Crystal, Space group, Method, Result
TmYCr2O8, "F222, no. 22", r2SCAN+U, electron effective mass along a 2.3 m0; electron effective mass along b 6.8 m0; electron effective mass me* along the c direction 6.8 m0
SrRhTeO6, "P-31c, no. 163", r²SCAN, in-plane (ab) electron effective mass 5.2 m0; electron effective mass me* along the c direction 9.3 m0
Sm3Tb(PO4)4, "Cm, no. 8", r²SCAN, electron effective mass along b 1.9 m0; electron effective mass me* at 7° to [10−1] 2.2 m0; electron effective mass me* at 7° to [101] 2.4 m0
C6O2F4, "P21/c, no. 14", r2SCAN+rVV10, electron effective mass along b 0.89 m0; me* (12° from [001]) 30 m0
Rb2BiSbO4, "C2, no. 5", r²SCAN, electron effective mass along b 0.63 m0; electron m* at 9° relative to the a axis 0.72 m0; effective electron mass at 9° to the ab-plane normal 1.9 m0
RbSrI2Cl, "P4/mmm, no. 123", r2SCAN+rVV10, in-plane (ab) electron effective mass 0.39 m0; electron effective mass me* along the c direction 0.40 m0
K4FeO4, "P-1, no. 2", r2SCAN+U, electron effective mass me* at 9° to [01−1] 18 m0
Ti3Ni4As4, "I-42m, no. 121", r²SCAN, in-plane (ab) electron effective mass 2.1 m0; electron effective mass me* along the c direction 1.0 m0
BaC2, "C2/c, no. 15", r²SCAN, effective electron mass at 32° to the ab-plane normal 0.39 m0; electron effective mass along b 0.43 m0; electron m* at 32° relative to the a axis 1.6 m0
C8H7NO3, "Pc, no. 7", r2SCAN+rVV10, electron m* at 24° relative to the a axis 2.4 m0; electron effective mass along b 2.4 m0; electron effective mass me* at 11° to [10−1] 29 m0
K2CoO3, Cmcm, r2SCAN+U, electron effective mass me* along the c direction 0.93 m0; electron effective mass along a 30 m0
Co(O2)F2, "P2/c, no. 13", r2SCAN+U+rVV10, electron effective mass me* along the c direction 7.5 m0; electron effective mass along b 16 m0
Sr2AgF8, "Immm, no. 71", r²SCAN, electron effective mass along b 1.8 m0
Ba6PtO5, C2/m, r²SCAN, electron effective mass along b 0.79 m0; electron m* at 11° relative to the a axis 0.97 m0; effective electron mass at 11° to the ab-plane normal 1.3 m0
MgV2O6, "C2/c, no. 15", r²SCAN, electron effective mass me* along the c direction 2.7 m0; electron effective mass along b 10 m0; electron effective mass perpendicular to the bc plane 30 m0
Bi2CuTiO6, "P21/c, no. 14", r²SCAN, electron effective mass along a 9.8 m0; electron effective mass along b 16 m0